Ir₄MnSc (F-43m); r²SCAN (remark: not the ground state); mass per unit volume 14.67 g/cm^3; mean NN distance 2.737 Å; lattice constant a 7.326 Å; ⟨d⟩ from the Ir site to its 6 NNs 2.590 Å
Ga₄Ni₂LuDy (Amm2); HSE12 (remark: not the ground state); net spin moment 0.7 Bohr magnetons per atom